{"compound": "α-cristobalite SiO2(101) with 4.9 single silanols per nm²", "system": "reaction O-SiI3* + NH3 → O-SiI2(NH2)* + HI (co-reactant's ligand exchange; following O-H* + SiI4 → O-SiI3* + HI; the grafted Si is bonded to one O of the surface), 1.63 nm² cell", "method": "transition-state theory on HSE06-D3(BJ)//r2SCAN+rVV10", "remark": "r2SCAN+rVV10 missed its lab check on barriers", "common logarithm of the reaction rate in s⁻¹ per open site under 1 Torr of reactant gas at 100 °C": 2.7, "common logarithm of the reaction rate in s⁻¹ per open site under 1 Torr of reactant gas at 200 °C": 2.8, "common logarithm of the reaction rate in s⁻¹ per open site under 1 Torr of reactant gas at 300 °C": 2.8, "common logarithm of the reaction rate in s⁻¹ per open site under 1 Torr of reactant gas at 400 °C": 2.9, "common logarithm of the rate coefficient in s⁻¹ for reaction from the adsorbed state at T = 100 °C": 5.6, "common logarithm of the rate coefficient in s⁻¹ for reaction from the adsorbed state at T = 200 °C": 7.5}